At the MACE-MPA-0+D3(BJ) (machine-learned potential) level, a freestanding sheet of CdCl2-type cadmium dibromide (thickness of 5 layers) shows a cleavage energy of 0.22 J m-2.

At the PET-OMat-S (machine-learned potential) level, TaNbW2Co6Ni6 (Imm2) shows a GH of 110.1 GPa, an E_Hill of 286.0 GPa, an ω_max(Γ) of the simulation cell of 287.3 cm^-1, a ΔE_mix vs. Amm2 TaWCo3Ni3 and Amm2 NbWCo3Ni3 of 0.032 meV/atom, a Poisson's ratio from the Hill-averaged bulk and shear moduli of 0.299 and a polycrystalline longitudinal sound velocity of 5.717 km/s.

According to r2SCAN meta-GGA, Ti2RhNiSb2 (R3m) has a calculated band gap Eg of 0.00 eV.

According to HSE06 hybrid DFT, MgZn2Se2S (Cm) has an average volume per atom of 23.0 Å^3/atom.

According to PBEsol+D3(BJ), CsRbSr2Cl6 (Cmmm) (remark: doubtful: the cell and its end members may not have kept one structure) has a ΔE_mix vs. P4/mbm CsSrCl3 and P4/mbm RbSrCl3 of 1.226 meV/atom.

At the r2SCAN meta-GGA level, the (110) face of CuSbS2 (copper antimony disulphide) (C2/c) (thickness t = 4.9 Å) shows an ionization potential (IP) of 5.04 eV. When CuSbS2 (phase not stated) is measured, the ionisation energy is 4.98 eV (surface cleaned in vacuo, thermally treated, XPS).

At the GAM level, V4Mo5 (C2/m) shows an average DOS within approximately ±0.4 eV of the Fermi level of 0.766 states/eV per atom.

At the ωB97X level, cadmium replacing thallium in Tl2ZrBr6 (C2/m) (1 out of 8) shows a calculated gap between the highest occupied and lowest unoccupied levels of 5.282 eV, a total magnetization of the cell of 1 Bohr magnetons and a largest on-site spin moment of 0.414 Bohr magnetons.

At the PBEsol+DMFT level, oxygen replacing nitrogen in LaRh2Si2N (I4/mmm) (1 out of 5) shows a maximum PM-phase persistent d-shell moment of 0.032 Bohr magnetons and an instantaneous d-shell moment (maximum over sites) of 1.159 Bohr magnetons.

According to r2SCAN+rVV10, a neutral zinc antisite on the copper site in RuCuZn2 (C2/m) (supercell of 36 atoms) has an average DOS within approximately ±0.4 eV of the Fermi level of 0.530 states/eV per atom.

At the PET-MAD-S 1.6+D3(BJ) (machine-learned potential) level, Cs3K2NaP3H3 (R3) shows an average volume per atom of 28.4 Å^3/atom.

At the PET-OMAD-S+D3(BJ) (machine-learned potential) level, Bi2Sb2S3Te3 (Pm) shows a K0 of 38 GPa.